- 4H-SiC (P6_3mc, no. 186), Sn_{C} defect, polytype 4H, h site of the C sublattice, defect charge +1, spin moment 1 μB, 1×10²⁰ defects per cm³, excluding scattering by free carriers: HSE06 (partly with r2SCAN force constants) + T-matrix and Boltzmann transport (remark: the same calculation in r2SCAN missed its lab check on dopants that give free carriers; leaves out scattering by the defect's spin or reorientation; rough, as its electronic state depends on the k-points) average phonon-defect relaxation rate 1/τ at 2 THz, mass mismatch only 1.3 ns⁻¹, average phonon-defect relaxation rate 1/τ at 3 THz, mass mismatch only 11 ns⁻¹, average phonon-defect relaxation rate 1/τ at 4 THz, mass mismatch only 77 ns⁻¹, average phonon-defect relaxation rate 1/τ at 6 THz, mass mismatch only 310 ns⁻¹, average phonon-defect relaxation rate 1/τ at 8 THz, mass mismatch only 79 ns⁻¹, average phonon-defect relaxation rate 1/τ at 12 THz, mass mismatch only 75 ns⁻¹